Calculations on a freestanding HfO2 membrane with (-111) faces and 4 cation layers, derived from the monoclinic P21/c polymorph (uncovered surfaces) with r²SCAN+rVV10 (remark: not checked against measurements; the k-mesh can miss a band edge) yield an average bulk-based EA of the two surfaces of 2.72 eV.

Calculations on a free-standing (100) film of 6 cation layers cut from β (C2/m) Ga2O3 (indexed on a 12.2 × 3.0 × 5.8 Å cell, 2×1 cell, with 4 H2O taken up on each face per 35 Å² cell) with r²SCAN+rVV10 (remark: not checked against measurements; some molecules are loosely bound and turn easily; sensitive to the arrangement of H; the k-mesh can miss a band edge) yield an average bulk-based EA of the two surfaces of 3.77 eV.

Calculations on a freestanding (101)-oriented tetragonal ZrO2 (P42/nmc) thin film with a thickness of 5 cation layers (indexing cell 3.6 Å × 3.6 Å × 5.2 Å, HCl uptake of 3 per 45 Å² per side) with r²SCAN+rVV10 (remark: not checked against measurements; sensitive to the arrangement of H; the k-mesh can miss a band edge) yield an average bulk-based EA of the two surfaces of 3.88 eV.

Calculations on a self-standing TiO2(100) film of 6 cationic layers derived from the bulk brookite structure (indexing cell 9.2 Å × 5.4 Å × 5.1 Å, H2O uptake of 1 per 28 Å² per side) with HSE06 on r²SCAN+rVV10 geometries (remark: not checked against measurements; sensitive to the arrangement of H; the k-mesh can miss a band edge) yield an average bulk-based EA of the two surfaces of 4.33 eV.

With one-shot HSE06 on r²SCAN+rVV10 orbitals and geometries, we obtain for a free-standing (010) film of 6 cation layers cut from antipolar orthorhombic (Pbca) Hf0.5Zr0.5O2 (indexed on a 10.0 × 5.2 × 5.1 Å cell, Hf and Zr in alternate planes, at -1.5% biaxial strain, bare) (remark: not checked against measurements; the k-mesh can miss a band edge) an electron affinity from the bulk band edge for the surface with the higher vacuum level of 3.38 eV and an electron affinity χ of the lower-E_vac face, referenced to the bulk conduction band minimum of 3.18 eV.

With one-shot HSE06 on r²SCAN+rVV10 orbitals and geometries, we obtain for a free-standing α-Al2O3(01-12) thin film (corundum, R-3c, 8 cation layers) (indexing cell 4.8 Å × 4.8 Å × 13.0 Å, HF uptake of 2 per 24 Å² per side) (remark: not checked against measurements; sensitive to the arrangement of H; the k-mesh can miss a band edge) an average bulk-based EA of the two surfaces of 2.52 eV.

Calculations on a free-standing rock-salt (Fm-3m) MgO(210) slab with 16 cation layers (2×1 slab, coverage of 2 H2O per 39 Å² on each face) with r²SCAN+rVV10 (remark: not checked against measurements; sensitive to the arrangement of H; the k-mesh can miss a band edge) yield an average bulk-based EA of the two surfaces of -0.66 eV.